* reaction Sc(Me-amd)(Cp)* → Sc(Me-amd)* + (Cp)* on Al/Sc-terminated Al3Sc(111), Me-amd: N,N'-dimethylacetamidinate: harmonic transition-state theory on optB88-vdW//rev-vdW-DF2 (remark: the same calculation in rev-vdW-DF2 missed its lab check on barriers; DFT didn't follow the whole path) log10 kf(200 °C) in s⁻¹ -2.6, log10 kf(300 °C) in s⁻¹ 0.2, log10 kf(400 °C) in s⁻¹ 2.1, base-10 logarithm of the per-site reverse rate constant in s⁻¹ at 300 °C and unit coverages 6.9
* gas-phase dissociative electron attachment e⁻ + RhCp(py) → Rh(py)⁻ (rearranged) + Cp, py: pyridine: ωB97M-V//ωB97X-D3(BJ) (remark: not checked against measurements) thermochemical reaction threshold ΔE(0 K) 3.19 eV
* bare (110) face of molybdenum, reaction [C2H5O]* + Mo(cht)(CO)3 → [C2H5O]Mo(cht)(CO)2* + CO (Mo(cht)(CO)3 = tricarbonyl(cycloheptatriene)molybdenum) at a full inhibitor layer of ethanol (bound by EtOH → C2H5O* + ½ H2; 5.9 per nm²), less one molecule per cell,, 1.54 nm² cell: optB88-vdW//r2SCAN+rVV10 (remark: not checked against measurements; from a constrained structure, not a true saddle; the reference layer relaxed to a lower form; the top may be a constrained point on the way into the layer) apparent barrier (transition state vs. separated reactants) 0.80 eV
* aminated monoclinic HfO2(001), with 3.8 bridging NH2 and 3.8 bridging OH per nm², etch step *Hf + *OH + HCl(g) + H2O(g) → *Hf-Cl + H2O(g) + H2O(g) (HCl turning OH into H2O, with H2O as the proton's relay), 1.06 nm² cell: ωB97M-V//r2SCAN+rVV10 (remark: not checked against measurements; the surface is metastable, as it has a lower form) joint adsorption energy of both molecules prior to reaction, with negative values for bound states -0.71 eV, overall reaction energy at the most favorable site found, separated reactants to separated products 0.72 eV
* gas-phase reaction Mo((CH3)3CN)2(N(CH3)2)2 → Mo((CH3)3CN)2(CH3NCH2) + HN(CH3)2: optB88-vdW//PBE0-D3(BJ) (remark: not checked against measurements) enthalpy of reaction at 298 K 218.7 kJ mol⁻¹
* α-cristobalite SiO2(101) with 4.9 single silanols per nm², then modified (added HCl: 3.7 per nm²), recoil ejection of HCl from the surface, kick along the outward normal to the group HCl as a whole, which has no covalent bonds to the surface and whose Cl is outermost, 1.63 nm² cell at 0 K, one trajectory after a recoil of 0.7592 eV: r2SCAN molecular dynamics maximum restoring force on HCl 0.31 eV/Å, HCl displacement along the outward normal at peak force 0.900 Å, polar emission angle of HCl on clearing the surface 41 degrees, translational kinetic energy of HCl parallel to the surface at the moment of escape 0.10 eV, internal kinetic energy E_kin,int of HCl on clearing the surface 0.00 eV, lattice kinetic energy as the departing HCl clears the slab 0.05 eV
* H-terminated AlN(0001), reaction H* → H(g) (desorption of a radical) at a surface Al atom, H on three top atoms in four, 1.00 nm² cell: r2SCAN+rVV10 length of the Al-H bond before it breaks 1.58 Å
* W_3 adsorbed on O-for-N substituted TiN(111) (the next N layer fully replaced by O), lowest form found, unreacted with the surface: DFT-PBEsol (remark: the same calculation in r2SCAN+rVV10 missed its lab check; rests on an intact structure that is metastable against reacting with the surface; an idealized termination) energy released per atom when isolated adatoms aggregate into the cluster (positive if exothermic) 0.45 eV, dissociation energy for loss of one atom as an isolated adatom 1.81 eV, excess energy per atom relative to the bulk metal 3.65 eV, per-atom atomization energy of the supported cluster, to free atoms and the bare surface 5.49 eV
* aqueous cleavage of the Si-O bond of Si(OH)2-O in the ring Si(OH)2O(Si(OH)2O) (a cluster model of strained SiO2) by OH⁻, 3 further explicit waters, etchant at 1 mol/L, associative path: DLPNO-CCSD(T)/CBS//B3LYP-D4 plus ωB97M-V/SMD solvation (remark: this method missed its lab check; the change with temperature is unreliable) log10 of the Eyring rate constant per bond (s⁻¹) at 80 °C and 1 M etchant 5.5
* nickel monosilicide [Pnma], Ni vacancy (V_Ni) diffusion, self-diffusion, axes b < a < c, rich limits set by the pure elements or spontaneous vacancies, ignoring other compounds: RPBE on r2SCAN geometries (remark: the same calculation in r2SCAN missed its lab check; an upper bound; diffusion in real samples may be far faster) activation energy of diffusion with equilibrium vacancies, Ni-rich 4.18 eV, activation energy of diffusion with equilibrium vacancies, Si-rich 3.26 eV
* amorphous ternary oxide containing indium and gallium in a mole ratio of 2 to 1, O atom (of a hydroxyl; neighbours In at 2.11 Å (which has 5 O), In at 2.25 Å (5 O), In at 2.31 Å (6 O); H at 0.989 Å; 0.99 Å from the defect) at interstitial H (charge +1; as a hydroxyl; nearest metals In at 2.5 Å, In at 2.6 Å, Ga at 2.6 Å, In at 2.6 Å and In at 2.7 Å): r2SCAN ΔSCF (remark: a learned potential made the glass; without the cell's charged background, about 0.2 eV higher per unit of positive charge) core-electron binding energy shift ΔCEBE of O 1s from the O mean in the defect-free film 1.88 eV
* aqueous-phase conversion of [IrCl₅(H₂O)]²⁻ to [IrCl₆]³⁻ by uptake of Cl⁻ and loss of H₂O: ωB97M-V/SMD//B3LYP-D4 with no outer waters (remark: this method missed its lab check; the method's mean absolute error on like measurements is 8.1 log units) log10 K_assoc at T = 25 °C -0.6, standard Gibbs energy of reaction (ΔrG°) at 25 °C 3.4 kJ mol⁻¹
* copper [Fm3̄m], Mg-S complex formed by replacing two Cu atoms with one Mg and one S, 108-site supercell, 3.48 Å apart, on lattice sites 3.57 Å apart, sharing 4 host neighbours: PBEsol on rescaled r2SCAN geometries (remark: the same calculation in r2SCAN missed its lab check on indium's pairs in Cu and Ag) binding energy Eb (positive values indicate an attractive interaction) -0.022 eV
* a single Pt adatom on one layer of pseudomorphic Pt on Ir(111): r2SCAN+rVV10 (remark: the added element's arrangement is assumed) nearest-neighbour distance to Pt at the saddle point for the most facile hop 2.52 Å, adatom height at the transition state of the easiest hop, relative to the clean surface's outermost atom 2.04 Å, Bader charge at the saddle point for the most favorable hop -0.08 e, adatom local spin magnetic moment, magnitude, by Hirshfeld analysis at the saddle of the minimum-barrier hop 0.00 μ_B
* beta-silicon nitride, P replacing Si, net spin 0 μB at charge -1 and 1 μB at charge -2: DFT-r2SCAN (remark: it has rearranged away from the named sites; one charge is never the lowest (negative U); from an extrapolated curve; such barriers missed their lab check, and real ones can be far lower) Eb (Marcus), electron capture, q = -1 0.24 eV, Eb (Marcus), hole capture, q = -2 1.11 eV
* isolated neutral Ca–Rh atom pair, lowest electronic state found, positive if the Rh end is positive: scalar-relativistic r2SCAN net electric dipole at a pair distance of 0.6 Å -2.49 D, net electric dipole at a pair distance of 0.7 Å -1.52 D, net electric dipole at a pair distance of 0.8 Å -0.76 D, net electric dipole at a pair distance of 0.9 Å -0.82 D, net electric dipole at a pair distance of 1 Å -1.52 D, net electric dipole at a pair distance of 1.1 Å -2.44 D